Crystal; Space group; Functional; Remark; E_form [eV/atom]; expt.
RbLiTeBr6; P312, no. 149; DFT (r2SCAN); -; -1.19; -
In5GaAs2Bi4; C2, no. 5; DFT-PBEsol; -; 0.00; -
Rb2TlInTe2; Pm; r²SCAN+SOC; -; -0.74; -
PbSn5S6; C2/m, no. 12; TPSS; doubtful: it includes the strain energy of another functional's geometry; -0.48; -
TaIrAl; Imma; DFT-PBEsol; -; -0.58; -
LaZn4Ag2; I4/mmm, no. 139; hybrid DFT (HSE06); doubtful: it includes the strain energy of another functional's geometry; -0.25; -
Ba5SnS6; C2/m, no. 12; DFT (r2SCAN); -; -2.09; -
Hf3VN4; Pmm2, no. 25; rev-vdW-DF2; doubtful: it includes the strain energy of another functional's geometry; -1.81; -
LaNiCuSi; P-6m2, no. 187; DFT (r2SCAN); -; -0.53; -
Au4H4SeS3; Cm, no. 8; PET-OMat-S+D3(BJ) (machine-learned potential); -; -0.11; -
CaMg5P4; P-3m1; DFT (LDA); -; -0.84; -
CoCN2; R-3m, no. 166; PET-OMat-S (machine-learned potential); -; 0.20; -
half-Heusler TiRhSb; -; DFT (LDA); -; -0.86; -
antiperovskite Ni3CuN; -; RPA@PBEsol; doubtful: it includes the strain energy of another functional's geometry; 0.04; -
SrTaN2; R-3m; hybrid DFT (HSE06); -; -1.05; -
GeSi3; Cmme, no. 67; MACE-MPA-0 (machine-learned potential); -; 0.10; -
Ca2ZnO2ClBr; I4mm, no. 107; SevenNet-l3i5+D3(BJ) (machine-learned potential); -; -2.30; -
Ca2AgGa; P4/mmm; PET-OMat-S (machine-learned potential); -; -0.39; -
V5Si; Cmmm, no. 65; SOGGA; -; -0.30; -
HfPtCuZn; F-43m, no. 216; DFT (LDA); doubtful: it includes the strain energy of another functional's geometry; -0.54; -
SeAsPO6F2; P3, no. 143; SevenNet-l3i5+D3(BJ) (machine-learned potential); -; -1.42; -
Mg2Si; P4/nmm, no. 129; LAK; -; 0.00; Mg2Si (cubic, Fm-3m): formation enthalpy = -63.59 kJ/mol
Mg2CdZnO4; Cm, no. 8; DFT (LDA); doubtful: it includes the strain energy of another functional's geometry; -2.03; -
Sn3C; Imm2, no. 44; DFT (r2SCAN); -; 0.55; -
FrLuSe2; P63/mmc; DFT-PBEsol; -; -1.63; -
HfTiC2; Pmmn; DFT-PBEsol; -; -0.92; -
Ag2CuAsSe4; I-4; hybrid DFT (HSE06); -; -0.19; -
K2Sr2AsP; P-4m2, no. 115; PET-OMat-S (machine-learned potential); -; -0.70; -
Nb4Se5STe2; P1, no. 1; r²SCAN+D3(BJ); -; -0.91; -
YCuAl2; Cmcm; DFT (LDA); doubtful: it includes the strain energy of another functional's geometry; -0.47; -
Ga4Ge2TeSe; I-4, no. 82; PBEsol+D3; -; -0.22; -
WMoIrPt; Pmmm, no. 47; TM; -; -0.27; -